DFT results

Task: estimate the B2GP-PLYP-D3(BJ)//ωB97X-D3(BJ) result for the gas-phase dissociative ionization e⁻ + BMe2(NHMe) → BMe(NHMe)⁺ + CH3 + 2 e⁻ (remark: not checked against measurements).
Answer: thermochemical threshold energy at 0 K 10.12 eV

Task: estimate the B2GP-PLYP-D3(BJ)//ωB97X-D3(BJ) result for the dissociative attachment process e + BH2(NH3) → H⁻ + BH(NH3) in the gas phase (remark: not checked against measurements; a ground state's spin is unsure).
Answer: thermochemical threshold energy at 0 K 3.68 eV

Task: estimate the ωB97M-V//ωB97X-D3(BJ) result for the gas-phase dissociative ionization e⁻ + GeEtCl2 → GeEtCl⁺ + Cl + 2 e⁻ (remark: not checked against measurements).
Answer: thermochemical threshold energy at 0 K 11.11 eV

Q: What does B2GP-PLYP-D3(BJ)//ωB97X-D3(BJ) give for the gas-phase dissociative ionization e⁻ + HfCpMe2 → HfMe2⁺ + Cp + 2 e⁻ (remark: not checked against measurements)?
A: The thermochemical threshold energy at 0 K is 10.91 eV.

Q: What does r2SCAN-D4//ωB97X-D3(BJ) give for the ionizing collision of an electron with a free SbO2Br molecule producing SbO2 + Br⁺ + 2e (remark: not checked against measurements)?
A: The thermochemical threshold energy at 0 K is 13.91 eV.

Task: estimate the CCSD(T)//ωB97X-D3(BJ) result for the gas-phase ion-pair formation e⁻ + NsBu2 → CH3CH2CH(CH3)N⁺ (rearranged) + CH3CHCH2CH3⁻ + e⁻ (parent molecule: di-sec-butylaminyl radical) (remark: not checked against measurements).
Answer: thermochemical threshold energy at 0 K 9.60 eV

Task: estimate the r2SCAN-D4//ωB97X-D3(BJ) result for the dissociative attachment process e + SbHBr → H⁻ + SbBr in the gas phase (remark: not checked against measurements).
Answer: thermochemical threshold energy at 0 K 1.79 eV

Q: What does PBE0-D3(BJ)//ωB97X-D3(BJ) give for the gas-phase dissociative ionization e⁻ + AuMe2(PMe3) → AuMe(PMe3) + CH3⁺ + 2 e⁻ (remark: not checked against measurements)?
A: The thermochemical threshold energy at 0 K is 10.23 eV.

Task: estimate the B2GP-PLYP-D3(BJ)//ωB97X-D3(BJ) result for the gas-phase dissociative electron attachment e⁻ + IrMe(CO)3 → Ir(CO)3⁻ + CH3 (remark: not checked against measurements).
Answer: thermochemical threshold energy at 0 K 0.05 eV

Task: estimate the r2SCAN-D4//ωB97X-D3(BJ) result for the gas-phase dissociative electron attachment e⁻ + SiH2(NMe3) → SiH(NMe3)⁻ (as loosely held pieces) + H (remark: not checked against measurements; a ground state's spin is unsure).
Answer: thermochemical threshold energy at 0 K 2.96 eV

Q: What does B2GP-PLYP-D3(BJ)//ωB97X-D3(BJ) give for the gas-phase dissociative ionization e⁻ + S(O)H → SO + H⁺ + 2 e⁻ (remark: not checked against measurements)?
A: The thermochemical threshold energy at 0 K is 15.91 eV.

Q: What does B2GP-PLYP-D3(BJ)//ωB97X-D3(BJ) give for the ionizing collision of an electron with a free SiF3(NH3) molecule producing SiF2(NH3) + F⁺ + 2e (remark: not checked against measurements)?
A: The thermochemical threshold energy at 0 K is 21.65 eV.